When the (10-11) face of Ca2SnSe3 (P-3m1) (half a layer of Sn termination above Se) is calculated with r2SCAN+rVV10, the γ_surf is 0.5 J/m2.
We ran r2SCAN with HSE06 band edges on S vacancy in Mg2CdS3 (Fdd2) (site 16b at 0.01 0.08 0.88, in the growth that favours it most) (remark: further charges may be stable) and found that its formation energy for E_F in the middle of the band gap is 1.86 eV.
When the (11-22) face of BaPdWO6 (P312) (half a layer of O termination above O, half a layer of O and BaPdW, from the bulk band edges) is calculated with HSE06 hybrid DFT, the electron affinity is 4.5 eV.
When MgZnO2 (P3m1) is calculated with r2SCAN meta-GGA, the convex hull distance ΔE_hull is 53 meV per atom, the E_coh is 4.47 eV atom⁻¹ and the density is 4.28 g/cc.
We ran r2SCAN+rVV10 with HSE06 band edges on a F_Se center in Cu2HgGeTe2Se2 (C2) and found that its transition level (1+/1-) above E_v is 0.28 eV and its transition level (1+/1-) below E_c is 0.14 eV.
We ran r2SCAN meta-GGA on the (10-10) face of Sc3AuGa5 (P-62m) (ScAuGa termination above Ga and, on the other side, Ga termination above Ga and Sc) and found that its mean E_surf is 1.29 J/m2 and its average tensile surface stress (τ_11 + τ_22)/2 is 1.7 N/m.
When a H_i center in LiBeN (P21/c) (at the defect's most favorable μ limit) is calculated with r2SCAN with HSE06 band edges, the defect formation energy at the valence band maximum (q = +1) is -0.61 eV and the defect formation energy at the valence band maximum (q = -1) is 4.13 eV.
We ran HSE06 hybrid DFT on As on Ga's site next to O on As's site in zinc-blende GaAs (F-43m) and found that its pair binding energy (As_Ga[0] + O_As[1+] -> (As_Ga-O_As)[1+], positive = bound) is 2.05 eV.
We ran r2SCAN+rVV10 with HSE06 band edges on a Te_Cd center in Cd3ZnTe4 (I-42m) (4d site at (0, 0.5, 0.25), at the chemical potential limit giving the lowest defect formation energy) and found that its formation energy for E_F in the middle of the band gap is 1.53 eV.
We ran r2SCAN meta-GGA on the (100) face of Al2GeO4F2 (Pnma) (2 O termination above O) and found that its energy of filled surface states above the top of the valence band is 1.53 eV, its unoccupied surface-state position below the conduction band edge is 0.36 eV and its tensile surface stress τ averaged over in-plane directions is 0.1 N/m.
When a Se_P center in CuP10 (P-1) (2i site at (0.25, 0.91, 0.55)) is calculated with r2SCAN+rVV10 with HSE06 band edges, the spectral width of the emission at T = 300 K (h⁺ capture, initial q = 0) is 0.35 eV.
We ran r2SCAN meta-GGA on Mg2SeS (R-3m) and found that its convex hull distance ΔE_hull is 19 meV per atom, its E_coh is 3.78 eV atom⁻¹ and its density is 3.48 g/cc.
When the (130) face of La3AlO6 (Cmc21) (O termination above La, from the bulk band edges) is calculated with r2SCAN meta-GGA, the E_vac − E_VBM is 4.9 eV.
When a configurationally random alloy of Ca2Ni0.25Co0.75WO6 (P21/c) is calculated with r2SCAN+U, the average volume per atom is 12 Å³/atom.
We ran r2SCAN+rVV10 on the (010) face of C6H4Cl3CsN2O3 (P21/m) (O termination above H, from the bulk band edges) and found that its E_vac − E_VBM is 5.9 eV.
We ran r2SCAN meta-GGA on the (11-20) face of Ba3Y(BO3)3 (R-3) (BaO termination above Ba) and found that its outward displacement of the outermost Ba atoms relative to the slab centre is -0.31 angstrom and its outward displacement of the outermost O atoms relative to the slab centre is -0.06 angstrom.
When the (0001) face of Y2Ni12P7 (P-6) (YNi6P4 termination above YNi6P3 and, on the other side, YNi6P3 termination above YNi6P4) is calculated with r2SCAN meta-GGA, the mean E_surf is 1.59 J/m2 and the average tensile surface stress (τ_11 + τ_22)/2 is 1.6 N/m.
We ran r2SCAN meta-GGA on the (112) face of AgBiCu2F8 (I422) (F termination above F, F, F and AgBiCu2) and found that its γ_surf is 0.5 J/m2.
We ran r2SCAN+rVV10 on the (0001) face of HgGaSbTe (R3m) (half a layer of Hg termination above Sb) and found that its vacuum work function is 4.6 eV.
We ran HSE06 hybrid DFT on H migration by the interstitial mechanism in SiC (4H, charge -1) (remark: this method missed its lab check) and found that its migration energy within the (0 0 1) plane is 2.50 eV.
We ran r2SCAN with HSE06 band edges on B vacancy in Lu3B5O12 (Pmna) (site 8i at 0.2 0.47 0.85) (remark: further charges may be stable) and found that its no-phonon line energy for electron trapping by the defect in charge state -2 is 4.49 eV, its Franck–Condon shift for electron capture at charge -2 is 1.02 eV, its average phonon energy for electron capture in charge state -2 is 71 meV, its lower bound to the Huang-Rhys S factor for electron capture at a centre in charge state -2 is 14.3, its classical electron capture barrier for charge state -2 is 2.94 eV and its peak photon energy emitted if electron capture by the -2 charge state is radiative is 3.47 eV.
When a H_i center in sulvanite-type copper vanadium selenide is calculated with r2SCAN with HSE06 band edges, the donor level (1+/0) above E_v is 0.76 eV, the donor level (1+/0) below E_c is 0.97 eV, the acceptor level (0/1-) above E_v is 1.31 eV and the acceptor level (0/1-) below E_c is 0.42 eV.
We ran r2SCAN with HSE06 band edges on a Li_Sr center in Sr2LaGaO5 (Fmmm) (8g site at (0.17, 0, 0)) and found that its N_unpaired (q = +1) is 0.00, its N_unpaired (q = 0) is 1 and its N_unpaired (q = -1) is 0.00.
We ran r2SCAN meta-GGA on the (0001) surface of Nb5Si3 (P63/mcm) (ending in Nb3Si3 over 2 Nb and, on the other side, ending in 2 Nb over Nb3Si3) and found that its mean E_surf is 2.07 J/m2 and its average tensile surface stress (τ_11 + τ_22)/2 is 1.6 N/m.
We ran HSE06 hybrid DFT on Br_i diffusion in beryllium oxide (P63mc) (wurtzite, charge state -1) and found that its energy barrier for three-dimensional migration is 2.71 eV.
We ran r2SCAN+U on the (001) face of Cs2KMn3F12 (C2/c) (half a layer of K termination above Cs, from the bulk band edges) and found that its electron affinity is 3.2 eV.
When Al on Be's site in Cu2BeSiS4 (I-42m) is calculated with DD-RSH-CAM, the transition level (1+/1-) above E_v is 2.63 eV and the transition level (1+/1-) below E_c is 0.66 eV.
When a Zr_Y center in YPSe3S (P-1) is calculated with HSE06 hybrid DFT, the donor level (1+/0) above E_v is 1.48 eV and the donor level (1+/0) below E_c is 0.66 eV.
When Tl2SrGeO4 (Pmn21) is calculated with r2SCAN+rVV10, the theoretical E_g^dir (with SOC) is 1.74 eV.
We ran r2SCAN meta-GGA on the (110) face of Tm2Au2In (P4/mbm) (2 In termination above Tm) and found that its vacuum work function is 4.3 eV.
When the (001) face of SrSi2B2O8 (Pnma) (2 O termination above SrB2O, from the bulk band edges) is calculated with r2SCAN meta-GGA, the electron affinity is 1.0 eV.
We ran r2SCAN meta-GGA on a configurationally random alloy of Ba1.5Sr0.5CuO3 (Immm) and found that its E_f is -2.2 eV atom⁻¹.